According to GGA-PBEsol, the Zr adatom on Si-terminated CrB-type ZrSi(010) (ideal cut, lowest-energy termination) (remark: the same calculation in r2SCAN missed its lab check on pure metals' adatoms; uses lower magnetic states in which it wasn't relaxed) has a migration barrier along [001] of 0.38 eV, an activation energy for diffusion along [001] (formation + migration), stoichiometric crystal at 300 °C of 3.21 eV, an activation energy for migration across [001] of 0.23 eV and an activation energy Q for diffusion transverse to [001], formation plus migration, at exact stoichiometry and 300 °C of 3.05 eV. According to HSE06 ΔSCF on r2SCAN+rVV10 geometries, an N atom (in H4HfN2; bonded to 2 H and Hf; one of 2 alike) of the adsorbed product of the step N-H* + N-Hf(NH2)3* → (N)2Hf(NH2)2* + NH3 (earlier: HfCl4 binds at N-H and loses Cl as HCl, then NH3 replaces the grafted group's Cl with NH2, releasing HCl (three times)) on β-Si3N4 (0001) with surface densities of 6.0 nm⁻² for NH2 and 6.0 nm⁻² for NH (coverage 0.67 × 10¹⁴ cm⁻²) (remark: not checked against measurements; the product may have lower forms) has a N 1s core-level shift with respect to N bound to 3 H atoms in gaseous NH3 of -4.13 eV. At the LAK ΔSCF on r2SCAN geometries level, an O atom (of a hydroxyl; neighbours Zn at 2.07 Å (which has 5 O), Zn at 2.09 Å (5 O), In at 2.26 Å (7 O); H at 0.988 Å; 0.99 Å from the defect) at interstitial H (charge +1; as a hydroxyl; nearest metals Zn at 2.2 Å, Zn at 2.4 Å, Zn at 2.7 Å, In at 2.7 Å and In at 2.9 Å) in glassy InGaZnO4 (remark: a learned potential made the glass; without the cell's charged background, about 0.2 eV higher per unit of positive charge) shows an O 1s chemical shift in binding energy, referenced to the average of all O sites in the defect-free film of 0.85 eV. According to HSE06 on r2SCAN geometries, an O atom (bonded to 3 Ga; 3.47 Å from the defect) at an O vacancy (charge 0; the missing O was bonded to 3 Ga; nearest metals Ga at 1.5 Å, Ga at 1.7 Å, Ga at 2.0 Å, Ga at 2.8 Å and Ga at 3.1 Å) in glassy Ga2O3 (remark: such values missed their lab check; a learned potential made the glass) has a C_Q(¹⁷O) of -4.52 MHz. According to CCSD(T)//ωB97X-D3(BJ), the gas-phase dissociative ionization e⁻ + nHexNH2 → NH2CH2CH2CH2CH2 + C2H5⁺ + 2 e⁻ (parent molecule: hexylamine) has a thermodynamic threshold energy at 0 K of 11.83 eV. According to rev-vdW-DF2//r2SCAN+rVV10, the reaction MoO2Cl2 → MoO2Cl* + Cl* at a full inhibitor layer of acetic acid (bound by AcOH → C2H3O2* + ½ H2; 7.6 per nm²), less one molecule per cell, on Ru(0001) (clean surface) (1.57 nm² supercell) (remark: not checked against measurements) has a final-state energy with products adsorbed, relative to reactants at infinite separation of -0.34 eV. According to harmonic transition-state theory on r2SCAN+rVV10//rev-vdW-DF2, Al(CH3)2ClI* → Al(CH3)2I* + Cl* on the Al-terminated Al3Ta(110) surface (remark: the same calculation in rev-vdW-DF2 missed its lab check on barriers; an earlier saddle may be higher) has a log10 of the rate constant of the forward reaction in s⁻¹ at 200 °C of 6.6, a log10 of the rate constant of the forward reaction in s⁻¹ at 300 °C of 7.7, a log10 of the rate constant of the forward reaction in s⁻¹ at 400 °C of 8.4 and a log10(k_rev/s⁻¹) at 300 °C, per site at unit coverages of 5.6. At the r²SCAN level, regular Al-O bonding site near the all-amorphous interface of Al2O3 on InGa3Zn2O8 (0.8 Å into the amorphous Al2O3 from interface 2, total charge 0, reaction: Al-O + H2 → Al-H + H-O) (remark: one path at one site in one model; only H's modes are counted, with one too many at the saddle; not checked against measurements) shows a forward-barrier shift from zero-point motion with hydrogen of -0.034 eV, a ZPE correction to the forward barrier (D) of -0.024 eV, a ZPE correction to the reverse activation energy (H) of -0.067 eV, a ZPE correction to the reverse activation energy (D) of -0.048 eV, a zero-point vibrational energy (ZPVE) correction to the energy of reaction, with H of 0.033 eV and a ZPE correction to ΔE_rxn with D in place of H of 0.024 eV. At the r2SCAN ΔSCF on r2SCAN+rVV10 geometries level, a Br atom (in Br3Hf; bonded to Hf; accepting an H bond from O; one of 3 alike) of the adsorbed product of the step O-H* + HfBr4 → O-HfBr3* + HBr on α-cristobalite SiO2(101) with 4.9 single silanols per nm² (coverage 0.61 per nm²) (remark: its lab check passed, but had no case like this; the product may have lower forms) shows a Br 3d5/2 BE (vs. E_vac of the adsorbate-free surface, one-point calibration to experiment) of 75.01 eV. According to HSE, the (H_i + N_i) complex in baddeleyite-type HfO2 (charge +1, spin 1/2, about C1 symmetry, nucleus: Hf with 7 O at 2.07 to 2.29 Å and 1 N at 2.69 Å, 2.69 Å from the atom with the most spin) (remark: this charge is never the stable one) has an atomic spin population (Voronoi partitioning) of -0.002 electrons and an integrated d spin density inside the atomic PAW sphere of -0.002 electrons. At the HSE06 (partly with r2SCAN force constants) + T-matrix and Boltzmann transport level, the Ru_Al defect in alpha-Al2O3 in R-3c (-1 charge state, 1 × 10²⁰ defects per cm³, excluding scattering by free carriers, isotropic average) (remark: the same calculation in r2SCAN missed its lab check on dopants that give free carriers; the defect's scattering is probably a little low) shows a phonon thermal conductivity at room temperature with defect-induced force-constant changes but no mass difference of 33.0 W/(m·K). According to B2GP-PLYP-D3(BJ)//ωB97X-D3(BJ), gaseous Ru(PhEt) (name: (ethylbenzene)ruthenium) (remark: the singlet is spin-contaminated, so the true gap is probably about twice this) has an E_el(S = 0) − E_el(S = 1) of 0.32 eV.